When orthorhombic CdCu2SiS2Se2 (Fmm2) (at 0.5 GPa) is calculated with evGW0@r²SCAN, the theoretical band gap is 1.44 eV.